Computed values

hexagonal molybdenum monophosphide (space group P6₃/mmc), neutral point defect P_Mo (site 2 of 2), supercell size: 32 atoms / LAK / density of states within about 0.4 eV of the Fermi energy: 0.392 states/eV per atom
Ba2ZrSnO6 (space group P4/mmm) / PBE / V/N: 15 Å^3/atom
Mn2AlB2 MAB phase (space group Cmmm), Mo substituting for Mn, 10% Mo / AM05 / density of states within about 0.4 eV of the Fermi energy: 0.650 states/eV per atom / spin polarisation of the electronic states near the Fermi level: 8.66 % / total magnetization of the cell: 1.738 μB / highest spin magnetic moment among all atomic sites: 0.273 μB
Mo₃SeS₂Te₃, two-dimensional structure / WC (remark: doubtful) / conduction band minimum below the vacuum level: 4.1 eV